Calculated properties

At the level of a mean-field microkinetic model on optB88-vdW//rev-vdW-DF2 (worse than guessing on published processes), thermal ALD of Ni on Ni(111) using sequential pulses of Ni(acac)2, O3 and H2 (doses: 10 Pa for 2 s then 100 Pa for 10 s then 100 Pa for 10 s, with 5 s purges, acac: acetylacetonate) (remark: this model missed its lab check; the model has no sink for the precursor's carbon, so any that stays limits growth; self-limited growth, with solid C favoured) shows a net Ni GPC at 100 °C of 0.89 atoms/nm².